DFT results

Compound; Symmetry; Theory; Result
V₃Mn; Cmcm, orthorhombic; r2SCAN; "interband ε2 (3 eV) 25; interband ε2 (5 eV) 10"
Y₅Bi₄Te; I4/m, tetragonal; r2SCAN+rVV10; "interband ε2 (0.5 eV) 0.85; interband ε2 (0.75 eV) 0.62; interband ε2 (1 eV) 2.5; interband ε2 (1.25 eV) 6.2; interband ε2 (1.5 eV) 7.7; interband ε2 (2 eV) 11"